Computed values

rock-salt CaSe in Fm-3m, (001) surface, 5.9 Å film / PBE+D3 / surface energy 0.56 J m⁻²
galena (lead monosulfide), (110) face, 12.7 Å thick / rSCAN / EA 3.40 eV; vs experiment: PbS (Fm-3m): electron affinity 4.6 eV (300 K)
Al$_2$ILa$_2$ in #194 / PET-OMAD-S (machine-learned potential) / formation energy per atom -0.84 eV atom⁻¹
IrO$_4$W in #65 / r2SCAN meta-GGA / electronic DOS in a window of about ±0.2 eV centered on the Fermi energy 0.231 states/eV per atom
BiSbSe2Te in C2/m, sheet, 1 layer / PBE+D3(BJ) / electron band mass 0.10 m_e
(11$\bar{2}$0) ordered In$_{0.5}$Al$_{0.5}$Sb surface in #156, 4.5 Å thick / DFT (PBEsol) / EA 3.78 eV
(100) AuCa$_6$Mg surface in #12, 17.7 Å thick / DFT (PBEsol) / surface energy 0.74 J m⁻²
NaAgClBr in R3m, (11-20) surface, 4.1 Å film / DFT (PBE) / EA 3.46 eV
ordered W$_{0.5}$Mo$_{0.5}$S$_{1.5}$Se$_{0.5}$ in #156, point defect Sb$_\text{Mo}$, on 1 of 4 sublattice sites / DFT (PBE) / max. atomic spin moment m$_s$ 0.282 μ_B
(11$\bar{2}$0) ordered CaZnS$_{1.5}$Se$_{0.5}$ surface in #156, 8.3 Å thick / HSE06@PBE / EA 2.55 eV
CIn$_2$NSc$_6$ in #225 / PET-OMAD-S (machine-learned potential) / K$_0$ 103 GPa
ordered Ba$_{0.5}$Sr$_{0.5}$TiO$_3$ in #225 / PET-OMat-S (machine-learned potential) (remark: doubtful: the cell and its end members may not have kept one structure) / ΔE$_{mix}$ vs. I4/mcm SrTiO$_3$ and I4/mcm BaTiO$_3$ 7.624 meV per atom
Be$_2$CaGe$_2$ in #67, point defect In$_\text{Ge}$ (5-fold site), on 1 of 12 sublattice sites / DFT (PBEsol) / cell parameter a 5.658 Å / b lattice parameter 5.672 Å / length of lattice vector c 9.921 Å / avg. dopant–NN distance (5 neighbors) 2.510 Å / volumetric strain based on volume per atom 1.660 %
BiSbS2I2 in Pmc21 / PET-OMat-S+D3(BJ) (machine-learned potential) / formation energy per atom -0.59 eV atom⁻¹
beta-PbO in Pbcm, sheet, 3 layers / PBE0@PBE / EA 2.01 eV
(110) double perovskite barium yttrium tantalate surface in #225, 8.9 Å thick / DFT (PBEsol) / surface energy 1.39 J m⁻²